Task: estimate the ωB97X-D3(BJ) result for the metathesis reaction Al(CH3)2Cl + SiF4 → Al(CH3)ClF + SiF3CH3 in the gas phase.
Answer: Al-F distance (new bond, first product) 1.65 Å, Mayer bond order of the new Al-F bond in the first product 1.11, Hirshfeld charge of Al in the first product 0.64 e, length of the newly formed Si–C bond in the second product 1.83 Å, Mayer bond order (MBO) of the newly formed Si–C bond in the second product 1.18 and Hirshfeld partial charge q(Si) in the second product 0.59 e

Task: estimate the B3LYP-D4/C-PCM result for the first transition state in the aqueous cleavage of the Si-H bond of SiH(GeH3)2-H (a cluster model of SiGe) by water (helped by NH3) (3 further explicit waters, etchant at 1 mol/L, associative path; at this point: Si-O forms and H transfer).
Answer: Si–H_LG distance (LG: leaving group) 1.487 Å, imaginary-mode frequency νi (magnitude) 126 cm-1, Si-O distance (forming bond) 2.251 Å and entering group–reaction centre–leaving group angle 81 °

Task: estimate the optB88-vdW on rev-vdW-DF2 geometries result for an ordered monolayer of the carboxylic acid C7H5F9O2 (R-COOH → RCOO* + H*, R = 1H,1H,2H,2H-perfluorohexyl, H* on a surface anion) on clean wz-ZnO(10-10) surface (remark: not checked against measurements; a small difference, which magnifies errors).
Answer: reaction energy per additional molecule as coverage goes from 1.99 to 2.39 nm⁻² (negative if favourable) -2.1 eV and reaction energy per additional molecule as coverage goes from 2.39 to 2.98 nm⁻² (negative if favourable) -3.5 eV

Task: estimate the PBE0-D3(BJ)/SMD//B3LYP-D4 result for the aqueous cleavage of the Si-O bond of Si(OSiH3)(OH)F-OSiH3 (a cluster model of SiO2) by H2F3⁻ (3 further explicit waters, etchant at 1 mol/L, associative path) (remark: this method missed its lab check; in ωB97M-V/SMD it lies below a neighboring minimum, so is no barrier from that side).
Answer: ΔG‡(TS2, H transfer) measured from the separated reactants at 25 °C 36.3 kJ mol⁻¹

Task: estimate the PBE0-D3(BJ)//ωB97X-D3(BJ) result for the oxidative addition Ru(CH2CHCHCH2)(CO)2(g) + HBr(g) → RuH(CH2CHCHCH2)Br(CO)2(g) (remark: the same calculation in ωB97M-V missed its lab check on transition metals' reaction enthalpies; a species has a lower, rearranged form).
Answer: H(products) − H(reactants) at 298 K -114.3 kJ mol⁻¹

Task: estimate the transition-state theory on RPBE//r2SCAN+rVV10 result for the etch step (*N)SiF3 + H2S(g) → *NH + SiF3(SH)(g) (H2S breaking the last Si-N back bond; once the site has reacted with 2 HF; the site also has a dative bond) on (0001) face of beta-Si3N4 carrying 6.0 NH2 and 6.0 NH groups per square nanometer (1.50 nm² slab model) (remark: r2SCAN+rVV10 missed its lab check on barriers; other bonds change too; the reference surface relaxed to a lower form).
Answer: log10 of the reaction rate per free site in s⁻¹ from the gas phase at 1 Torr and 25 °C -23.0, log10 of the reaction rate per free site in s⁻¹ from the gas phase at 1 Torr and 250 °C -12.2 and log10 of the reaction rate per free site in s⁻¹ from the gas phase at 1 Torr and 600 °C -6.3

Q: What does r2SCAN+rVV10 give for tungsten diselenide (space group P6_3/mmc) (2H, (0001)[1-100] shear, all other stress components relaxed)?
A: The d(W–Se) of the most stretched bond at shear strain γ = 0% is 2.531 Å, the d(W–Se) of the most stretched bond at shear strain γ = 1.4% is 2.532 Å, the d(W–Se) of the most stretched bond at shear strain γ = 2.4% is 2.533 Å, the d(W–Se) of the most stretched bond at shear strain γ = 3% is 2.533 Å, the d(W–Se) of the most stretched bond at shear strain γ = 3.5% is 2.533 Å and the d(W–Se) of the most stretched bond at shear strain γ = 4.4% is 2.533 Å.

Q: What does PBEsol on HSE06 geometries give for a complex of an oxygen vacancy and an yttrium vacancy in cubic yttria (space group Ia-3) (charge 0, spin 1/2, on the Y site with 6 O at a mean 2.28 Å, about C1 symmetry, nucleus: Y with 6 O at 2.19 to 2.32 Å, 2.28 Å from the atom with the most spin) (remark: this charge is never the stable one)?
A: The Voronoi spin population of the atom is -0.011 electrons.

Task: estimate the DFT (r2SCAN) result for Sn on In's site at the P core of the 90° Shockley partial in InP (space group F-43m) (Burgers vector 1/6⟨112⟩, line along ⟨110⟩, glide plane (111), core structure: glide set, with the double-period reconstruction, one defect per 16.7 Å of line) (remark: this method missed its lab check in Si; includes the potential of a charged line, which depends on the cell).
Answer: defect–dislocation interaction energy, attraction counted as positive, Fermi energy 0.49 eV above the valence band edge -0.01 eV and defect–dislocation interaction energy, attraction counted as positive, Fermi energy 1.03 eV above the valence band edge 0.58 eV

Task: estimate the hybrid DFT (HSE06) result for phosphorus incorporated on the magnesium sublattice in ordered Mg0.125Zn0.875Se (space group F-43m) (ordered alloy).
Answer: nearest-neighbour P–Se distance, charge state 0 2.47 Å, off-centre displacement of the P atom at charge 0 0.90 Å, nearest-neighbour P–Zn distance, charge state -1 2.40 Å and off-centre displacement of the P atom at charge -1 0.85 Å

Q: What does hybrid DFT (HSE06) give for nickel incorporated on the magnesium sublattice in ordered Mg0.25Zn0.75Se (space group P-43m) (ordered alloy)?
A: The nearest-neighbour Ni–Se distance, charge state 0 is 2.42 Å, the off-centre displacement of the Ni atom at charge 0 is 0.13 Å, the nearest-neighbour Ni–Se distance, charge state -1 is 2.42 Å and the off-centre displacement of the Ni atom at charge -1 is 0.02 Å.

Task: estimate the DD-r2SCAN result for interstitial tungsten in zinc-blende gallium arsenide (space group F-43m) (net magnetization 2 μB (q = +2), 1 μB (q = +1)) (remark: such barriers missed their lab check, and real ones can be far lower).
Answer: ΔEb for e⁻ capture (Marcus), initial charge state +2 0.76 eV and hole capture barrier from Marcus theory (initial charge state +1) 0.12 eV

Task: estimate the rev-vdW-DF2//r2SCAN+rVV10 result for atomic N adsorbed on Si(100)-(2×1), with one Br on each dimer atom (areal density of adsorbates: 0.85 nm⁻²) (remark: not checked against measurements; distant slab atoms move, so it may depend on the cell's size; a bond of the surface opens).
Answer: adsorption energy (negative if bound) -4.93 eV and E_ads (vs. ½ N2) 0.23 eV

Q: What does rev-vdW-DF2 give for an ordered monolayer of the thiol C11H25NS (R-SH → RS* + ½ H2, R = 11-aminoundecyl) on bare Co(0001) substrate (1-molecule cell, 4.76 molecules/nm²) (remark: this kind of calculation missed its lab check; such changes were mostly too negative)?
A: The work-function modification Δϕ due to the coating is -1.85 eV.

Task: estimate the LDA on PBEsol geometries result for Zr randomly substituted for Mo in molybdenum (space group Im-3m) (6.0 defects per 100 lattice sites).
Answer: N(EF) 0.54 states/(eV atom)

Q: What does hybrid DFT (HSE06) give for Zn on Al's site near the interface of amorphous Al2O3 on amorphous InGa3Zn2O8 (5.2 Å into the amorphous Al2O3 from interface 1, at a site bonded to 6 O, Fermi level at the VBM of amorphous InGa3Zn2O8, against hcp Zn and fcc Al) (remark: one site in one model; a hybrid's energy for a metal is a doubtful reference; not checked against measurements)?
A: The ΔEf, charge state 0 is 6.38 eV and the ΔEf, charge state -1 is 7.76 eV.